Task: estimate the r2SCAN result for HfZr6In5 (P2/m).
Answer: N(EF) including spin-orbit coupling 0.81 per eV per atom

Task: estimate the r²SCAN shifted to the HSE06 gap result for Ca4CmO(BO3)3 (Cm).
Answer: 589 nm refractive index for polarization 22° off the c-axis 1.73, refractive index at 589 nm for light polarized along b 1.74 and refractive index n at 33° from [100] (λ = 589 nm) 1.76

Q: What does r²SCAN+rVV10 give for BeIBr (Ima2)?
A: The I 5p electron count per atom (filled states) is 5.1, the band center ε_5p − E_VBM of occupied I states is -1.32 eV, the Br 4p electron count per atom (filled states) is 5.2 and the band center ε_4p − E_VBM of occupied Br states is -2.46 eV.

Q: What does r²SCAN+U shifted to the HSE06 gap give for Ra4NiRe2O12 (R-3m)?
A: The ordinary-ray index of refraction at a wavelength of 589 nm is 2.40 and the refractive index along the c axis at 589 nm is 2.37.

Q: What does r2SCAN give for SrMnOSe (P21/m)?
A: The elastic constant C11 is 57.3 GPa, the elastic constant C12 is 26.0 GPa, the elastic constant C13 is 30.7 GPa, the elastic constant C22 is 86.2 GPa, the elastic constant C23 is 39.3 GPa and the elastic constant C33 is 56.5 GPa.

Task: estimate the r²SCAN+rVV10 result for Na2UPu2Se6 (C2/m).
Answer: electric field gradient Vzz at Na -0.083 ×10²¹ V/m², Na quadrupolar asymmetry parameter ηQ 0.31, size of the Na NMR quadrupolar coupling CQ 0.209 MHz and highest Na NQR frequency 0.106 MHz

Q: What does HSE06 give for Ba2HoOsO6 (Fm-3m) (remark: 4f levels left out)?
A: The calculated minimum direct band gap is 2.15 eV.

Task: estimate the r2SCAN result for Cs4Mg2PbSn (Amm2).
Answer: me* along a 0.27 m0, conduction-band effective mass along b 0.32 m0 and me*[001] 0.36 m0

Q: What does r2SCAN give for KCuMnSe2S (Cmcm)?
A: The Cu 3d PDOS at EF (states/eV/Cu atom) is 0.43, the Mn 3d PDOS at EF (states/eV/Mn atom) is 0.22, the Se 4p PDOS at EF (states/eV/Se atom) is 0.38 and the S 3p PDOS at EF (states/eV/S atom) is 0.56.

Task: estimate the r2SCAN result for La6Ru2RhPt (R3) (remark: metallic, and in good metals electrons carry most of the heat).
Answer: B/G 3.14, speed of sound (longitudinal) 3.12 km/s, transverse speed of sound 1.48 km/s, Debye velocity 1.66 km/s, T_Debye 160 K and minimum lattice thermal conductivity 0.35 W/m·K

Q: What does r2SCAN give for HfZn2Al5 (C2/m)?
A: The N(EF) including spin-orbit coupling is 0.32 per eV per atom and the E_coh with spin-orbit coupling is 3.52 eV/atom.

Task: estimate the r2SCAN result for Ti2Fe2CoIrAl2 (P-4m2).
Answer: Ti–Co nearest-neighbor distance 2.51 Å, Ti–Fe nearest-neighbor distance 2.51 Å, Fe–Al nearest-neighbor distance 2.52 Å and Ir–Al nearest-neighbor distance 2.55 Å

Task: estimate the r²SCAN+U+rVV10 result for CeFe2Cl8 (C2/m).
Answer: Fe–Cl nearest-neighbor distance 2.17 Å and Ce–Cl nearest-neighbor distance 2.67 Å

Q: What does r2SCAN give for V5MoAl2 (I4/mmm)?
A: The hyperbolic bandwidth is 0.00 eV and the mean imaginary dielectric constant ε₂ due to interband transitions at wavelengths of 800 to 2500 nm is 39.

Q: What does r²SCAN+rVV10 shifted to the HSE06 gap give for KLiCuBr4 (P-1)?
A: The calculated E_onset − Eg is 0.03 eV, the photon energy at which the direct absorption coefficient reaches 10 μm⁻¹ is 2.20 eV, the direct absorption coefficient at 589 nm is 2.7 per μm and the ideal solar cell efficiency η (thickness L = 0.5 μm, direct absorption) is 20.4 %.

Task: estimate the r2SCAN result for Ti3NiC (Cmcm).
Answer: electric field gradient Vzz at Ni 3.98 ×10²¹ V/m², Ni quadrupolar asymmetry parameter ηQ 0.99, size of the Ni NMR quadrupolar coupling CQ 15.6 MHz, highest Ni NQR frequency 8.96 MHz, electric field gradient Vzz at C 0.41 ×10²¹ V/m² and C quadrupolar asymmetry parameter ηQ 0.17

Task: estimate the r2SCAN result for Au2Zn2Sb (I4/mmm).
Answer: mean Au Bader volume 22.1 Å3, mean Zn Bader volume 13.2 Å3 and mean Sb Bader volume 23.4 Å3

Task: estimate the r2SCAN result for Y2IrZnC (P4/mmm) (remark: metallic, and in good metals electrons carry most of the heat).
Answer: B/G 1.96, speed of sound (longitudinal) 5.06 km/s, transverse speed of sound 2.79 km/s, Debye velocity 3.11 km/s, T_Debye 346 K and minimum lattice thermal conductivity 0.83 W/m·K

Q: What does r2SCAN give for Nb5GaSi2 (I4/mcm)?
A: The mean atomic volume is 16 Å^3/atom.

Task: estimate the r2SCAN result for SrMgIn (Pnma).
Answer: mean atoms-in-molecules (AIM) charge on Sr 1.30 e, mean atoms-in-molecules (AIM) charge on Mg 1.14 e and mean atoms-in-molecules (AIM) charge on In -2.44 e

Task: estimate the r2SCAN result for ZnGa3Al2 (P-1).
Answer: Al 3p electron count per atom (filled states) 2.0 and Al 3p-band center vs. EF (occupied states) -4.59 eV

Task: estimate the r²SCAN+U result for Mg14AlCrO16 (Pmmm).
Answer: energy offset ΔE to the next same-spin valence band 1.03 eV

Q: What does r2SCAN give for Tl3PaV2S6 (C2/m)?
A: The hole eff. mass (5° from c) is 3.0 m0, the hole effective mass at 5° from the normal to the bc plane is 11 m0 and the b-axis hole mass mh,b is 17 m0.

Task: estimate the r2SCAN result for UReB4 (Cmmm).
Answer: electric field gradient Vzz at Re 6.31 ×10²¹ V/m², Re quadrupolar asymmetry parameter ηQ 0.45, size of the Re NMR quadrupolar coupling CQ 296 MHz and highest Re NQR frequency 85.6 MHz

Task: estimate the r²SCAN+rVV10 result for KPrGeSe4 (P21).
Answer: bulk modulus B 24 GPa

Task: estimate the r2SCAN result for Mg8Zn2In (Immm).
Answer: bare intraband plasma frequency ħω_p 5.92 eV, minimum Drude plasma frequency over polarization directions 5.74 eV, energy of the lowest-lying plasmon 11.29 eV, plasmonic FOM (−Re ε/Im ε) at 633 nm 1.2, percentage of solar radiation absorbed by an opaque slab 21 % and daylight transmittance of a 10 nm film 14 %

Task: estimate the r²SCAN shifted to the HSE06 gap + spin-orbit coupling result for Rb2Pb2O3 (I2_13).
Answer: direct absorption coefficient at 589 nm 1.5 per μm and ideal solar cell efficiency η (thickness L = 0.5 μm, direct absorption) 21.0 %

Task: estimate the r2SCAN result for NiPt6Sn (P4/mmm).
Answer: magnetic moment 0.0 μ_B/atom

Task: estimate the r2SCAN result for GaRuO4 (P2_1/c).
Answer: me* 2.50 m0

Q: What does r²SCAN shifted to the HSE06 gap give for silver fluorosilicate (Ag2SiF6) (C2/m)?
A: The photon energy at which the direct absorption coefficient reaches 1 μm⁻¹ is 5.19 eV, the calculated E_onset − Eg is 0.63 eV, the photon energy at which the direct absorption coefficient reaches 10 μm⁻¹ is 6.99 eV, the direct absorption coefficient at 589 nm is 0.00 per μm and the ideal solar cell efficiency η (thickness L = 0.5 μm, direct absorption) is 0.0 %.

Task: estimate the HSE06 result for SrMgFe(PO4)2 (P-1).
Answer: calculated minimum direct band gap 4.02 eV

Q: What does r²SCAN+U give for Pu4Cl5F4 (I4/m)?
A: The magnetic moment is 1.8 μ_B/atom.